DFT results

Q: What does DFT-HSE06 give for lutetium chromite (LuCrO3) (R-3c, no. 167)?
A: The net spin moment is 0.00 μB per atom.

Q: What does DFT-PBE give for CoZnO2 (P1) (on the lattice of MnZnO2)?
A: The calculated bandgap energy is 0.00 eV.